Simulation summary

Task: estimate the DFT (PBEsol) result for Mg2GeO4 (I-42m).
Answer: shear modulus (Hill average) 28.24 GPa, Young's modulus (Hill average) 75.93 GPa, elastic constant C11 118.6 GPa, elastic constant C12 73.20 GPa and elastic constant C13 71.80 GPa
Measurements on Mg2GeO4 (spinel, Fd-3m) find a shear modulus of 110 GPa (single crystal, 298 K).

Q: What does MACE-MPA-0 (machine-learned potential) give for monoclinic Mo5NbTa2 (C2/m)?
A: The shear modulus (Hill average) is 92.52 GPa, the Young's modulus (Hill average) is 249.8 GPa, the Poisson's ratio (Hill average) is 0.350, the longitudinal speed of sound in a polycrystal is 5.852 km/s, the transverse speed of sound in a polycrystal is 2.810 km/s and the elastic Debye temperature is 369.1 K.

Q: What does DFT-LDA give for rutile lead dioxide ((100) plane strained biaxially by +1.2%)?
A: The energy relative to the unstrained cell is 1.656 meV/atom and the mean in-plane stress, positive in tension is 1.767 GPa.

Q: What does DFT-LDA give for triclinic Al2BeTe3Se (P1) (-1.5% [100] uniaxial strain)?
A: The calculated band gap is 1.44 eV.

Task: estimate the DFT (PBEsol) result for tetragonal InCuRu (P4/nmm).
Answer: volume 14.8 Å³ per atom

Q: What does r2SCAN meta-GGA give for Mg3Ga2O6 (R3m) (-0.8% biaxial strain in the (0001) plane)?
A: The static permittivity is 10.4.

Q: What does HSE06 hybrid DFT give for monoclinic NiCuBa2O4 (C2/m) (remark: without LO-TO splitting)?
A: The top optical phonon is 581 cm⁻¹.

Task: estimate the DFT (PBEsol) result for orthorhombic Al3W3Nb2TaTi3 (Cmm2).
Answer: bulk modulus 172 GPa

Q: What does r2SCAN meta-GGA give for hexagonal FeRhTa (P63/mmc)?
A: The density is 13.73 g/cm³, the mean distance to the nearest neighbour is 2.511 Å, the lattice constant a is 4.245 Å, the lattice constant c is 5.264 Å and the mean distance from the Fe site to its 11 nearest neighbours is 2.664 Å.

Q: What does r2SCAN meta-GGA give for ScAlN2 (Pmmn) (-1.5% uniaxial strain along [100])?
A: The lattice constant a is 2.961 Å, the lattice constant b is 4.404 Å, the lattice constant c is 6.024 Å, the density is 4.225 g/cm³, the mean distance to the nearest neighbour is 2.058 Å and the shortest distance from N to its first shell of neighbours is 2.008 Å.

Task: estimate the PET-OMat-S (machine-learned potential) result for hexagonal Au2Sr2PAs (P-6m2).
Answer: volume 24.6 Å³ per atom

Task: estimate the DFT (PBEsol) result for monoclinic W5Nb3 (C2).
Answer: volume 16.3 Å³ per atom